Calculated properties

When Tl2CS3 (thallous thiocarbonate) (space group C2/c, no. 15) is calculated with r²SCAN+rVV10, the Tl 6s PDOS per atom integrated over occupied states is 1.9, the occupied Tl 6s band center relative to the valence band maximum is -4.07 eV, the Tl 6p PDOS per atom integrated over occupied states is 1.0, the C 2p PDOS per atom integrated over occupied states is 3.1, the S 3p PDOS per atom integrated over occupied states is 4.3 and the occupied S 3p band center relative to the valence band maximum is -2.57 eV.

When TiTeSe (space group P21/m, no. 11) is calculated with r²SCAN+rVV10, the Ti 3d PDOS per atom integrated over occupied states is 2.7, the DOS-weighted average of E − E_F over occupied Ti 3d states is -2.70 eV, the Te 5s PDOS per atom integrated over occupied states is 1.8, the DOS-weighted average of E − E_F over occupied Te 5s states is -11.11 eV, the Te 5p PDOS per atom integrated over occupied states is 4.3 and the DOS-weighted average of E − E_F over occupied Te 5p states is -2.64 eV.

When KBa2AcF8 (space group I-4m2, no. 119) is calculated with r2SCAN, the Ac 5f PDOS per atom integrated over occupied states is 0.4, the occupied Ac 5f band center relative to the valence band maximum is -0.73 eV, the F 2p PDOS per atom integrated over occupied states is 5.7 and the occupied F 2p band center relative to the valence band maximum is -0.66 eV.

When MnPd14Sn (space group P4/mmm) is calculated with r2SCAN, the Sn 5p PDOS per atom integrated over occupied states is 2.5 and the DOS-weighted average of E − E_F over occupied Sn 5p states is -4.34 eV.

When UReB3 (space group P63/mmc, no. 194) is calculated with r2SCAN, the U 6d PDOS per atom integrated over occupied states is 2.8, the DOS-weighted average of E − E_F over occupied U 6d states is -4.49 eV, the U 5f PDOS per atom integrated over occupied states is 2.8, the DOS-weighted average of E − E_F over occupied U 5f states is -1.33 eV, the Re 5d PDOS per atom integrated over occupied states is 5.6 and the DOS-weighted average of E − E_F over occupied Re 5d states is -3.68 eV.

When Ag9Si2O8(NO3) (space group P1, no. 1) is calculated with r2SCAN, the Ag 4d PDOS per atom integrated over occupied states is 9.8, the occupied Ag 4d band center relative to the valence band maximum is -2.54 eV, the Si 3p PDOS per atom integrated over occupied states is 0.9, the occupied Si 3p band center relative to the valence band maximum is -5.21 eV, the N 2p PDOS per atom integrated over occupied states is 1.8 and the occupied N 2p band center relative to the valence band maximum is -9.28 eV.

When BaPtSeO6 (space group P312, no. 149) is calculated with r2SCAN, the Ba 5p PDOS per atom integrated over occupied states is 5.9, the occupied Ba 5p band center relative to the valence band maximum is -10.91 eV, the Pt 5d PDOS per atom integrated over occupied states is 7.6, the occupied Pt 5d band center relative to the valence band maximum is -3.51 eV, the Se 4p PDOS per atom integrated over occupied states is 1.5 and the occupied Se 4p band center relative to the valence band maximum is -6.82 eV.

We ran r²SCAN+rVV10 on HfBr2Cl6 (space group C2/c, no. 15) and found that its Hf 5d PDOS per atom integrated over occupied states is 2.4, its Br 4p PDOS per atom integrated over occupied states is 4.9, its occupied Br 4p band center relative to the valence band maximum is -1.94 eV, its Cl 3p PDOS per atom integrated over occupied states is 5.3 and its occupied Cl 3p band center relative to the valence band maximum is -2.86 eV.

When ZrSe2 (zirconium(IV) selenide) (space group P21/m, no. 11) is calculated with r2SCAN, the Zr 4d PDOS per atom integrated over occupied states is 2.6, the Se 4p PDOS per atom integrated over occupied states is 4.5 and the occupied Se 4p band center relative to the valence band maximum is -2.63 eV.

We ran r2SCAN on Sc3Mn3Al7Si5 (space group P63/mmc, no. 194) and found that its Si 3p PDOS per atom integrated over occupied states is 2.9 and its DOS-weighted average of E − E_F over occupied Si 3p states is -4.04 eV.

When RbMgScBr6 (space group P-31c, no. 163) is calculated with r²SCAN+rVV10, the Rb 4p PDOS per atom integrated over occupied states is 6.0, the occupied Rb 4p band center relative to the valence band maximum is -8.91 eV, the Sc 3d PDOS per atom integrated over occupied states is 1.5, the Br 4p PDOS per atom integrated over occupied states is 5.6 and the occupied Br 4p band center relative to the valence band maximum is -1.19 eV.

We ran r2SCAN on Rh3Zn2Ge (space group Cmmm, no. 65) and found that its Rh 4d PDOS per atom integrated over occupied states is 8.6, its DOS-weighted average of E − E_F over occupied Rh 4d states is -2.68 eV, its Zn 3d PDOS per atom integrated over occupied states is 10, its DOS-weighted average of E − E_F over occupied Zn 3d states is -7.26 eV, its Ge 4s PDOS per atom integrated over occupied states is 1.3 and its DOS-weighted average of E − E_F over occupied Ge 4s states is -10.10 eV.

When MgMn6Sn6 (space group P6/mmm, no. 191) is calculated with r2SCAN, the Mn 3d PDOS per atom integrated over occupied states is 5.7, the DOS-weighted average of E − E_F over occupied Mn 3d states is -2.88 eV, the Sn 5s PDOS per atom integrated over occupied states is 1.6, the DOS-weighted average of E − E_F over occupied Sn 5s states is -7.73 eV, the Sn 5p PDOS per atom integrated over occupied states is 3.1 and the DOS-weighted average of E − E_F over occupied Sn 5p states is -3.35 eV.

We ran r²SCAN+rVV10 on BaAg2AsSe4 (space group I222, no. 23) and found that its Ag 4d PDOS per atom integrated over occupied states is 9.8, its DOS-weighted average of E − E_F over occupied Ag 4d states is -4.27 eV, its Ba 5p PDOS per atom integrated over occupied states is 6.0, its DOS-weighted average of E − E_F over occupied Ba 5p states is -13.45 eV, its As 4s PDOS per atom integrated over occupied states is 1.8 and its DOS-weighted average of E − E_F over occupied As 4s states is -11.72 eV.

When CsAsBrF3 (space group P-1, no. 2) is calculated with r2SCAN, the Cs 5p PDOS per atom integrated over occupied states is 6.0, the occupied Cs 5p band center relative to the valence band maximum is -6.46 eV, the As 4s PDOS per atom integrated over occupied states is 1.6, the occupied As 4s band center relative to the valence band maximum is -7.72 eV, the As 4p PDOS per atom integrated over occupied states is 1.4 and the occupied As 4p band center relative to the valence band maximum is -4.77 eV.

When C8H8ClNO (space group Cc, no. 9) is calculated with r²SCAN+rVV10, the C 2p PDOS per atom integrated over occupied states is 2.7, the occupied C 2p band center relative to the valence band maximum is -4.90 eV, the H 1s PDOS per atom integrated over occupied states is 0.7, the occupied H 1s band center relative to the valence band maximum is -6.00 eV, the O 2p PDOS per atom integrated over occupied states is 4.7 and the occupied O 2p band center relative to the valence band maximum is -3.66 eV.